GW (G0W0@r2SCAN) run on Al1 Ga1 S1 Se2 Te1 Zn1 (space group P1, #1) finished: calculated bandgap energy = 2.78 eV
LDA run on Ir5 Mn1 V4 (space group P4/mmm, #123) finished: density of states N(E) averaged over approximately EF ± 0.2 eV = 1.070 states/eV per atom, spin polarization near EF = 1.28 %, largest on-site spin moment = 0.892 Bohr magnetons
vdW-DF-cx run on Co2 Fe1 Pd1 (space group P4/mmm, #123) (remark: doubtful: it includes the strain energy of another functional's geometry) finished: formation enthalpy = 0.05 eV/atom
GGA-PBEsol run on Al2 Ir3 Ta1 (space group P4/mmm, #123), at 5 GPa finished: average volume per atom = 13.8 Å³ per atom
GGA-PBEsol run on Ag2 Ni1 Pd9 (space group P4/mmm, #123) finished: cell length a = 3.884 Å, c-axis lattice parameter = 11.56 Å, density ρ = 11.73 g cm⁻³, average distance from each atom to its closest neighbor = 2.704 Å, distance from nickel to the closest atom in its first coordination shell = 2.661 Å, maximum first-shell bond length around nickel = 2.746 Å
GGA-PBEsol run on Al5 Fe1 V2 (space group P-4m2, #115) (remark: not the ground state) finished: average volume per atom = 13.9 Å³ per atom
r²SCAN run on Ti4CdC3 (space group P63/mmc) finished: density ρ = 5.607 g cm⁻³, average distance from each atom to its closest neighbor = 2.222 Å, cell length a = 3.094 Å, c-axis lattice parameter = 24.29 Å, average distance from the Cd site to its 12 nearest neighbors = 3.074 Å
HSE run on Y5ScNi2Zn4 (space group C2/m), +3% biaxial strain in the (001) plane finished: density of states N(E) averaged over approximately EF ± 0.4 eV = 0.537 states/eV per atom, E(ε) − E(0) = 14.50 meV/atom, mean biaxial stress (tension positive) = 3.548 GPa
GGA-PBEsol run on CoPd4 (space group I4/m), no spin (remark: doubtful) finished: ΔE vs. the FM-initialized calculation = 578.5 meV per Co atom
r²SCAN run on Cu2 I4 Mg1 (space group I-42m, #121) finished: calculated Eg (direct) = 2.427 eV
LDA run on Ni1 Ta1 (space group Pm-3m, #221), on the lattice of TaCu finished: density of states N(E) averaged over approximately EF ± 0.2 eV = 1.329 states/eV per atom, largest on-site spin moment = 0.000 Bohr magnetons
OFR2 run on ordered NiSn0.25Si0.75 (space group Cmm2, #35) finished: average volume per atom = 12.7 Å³ per atom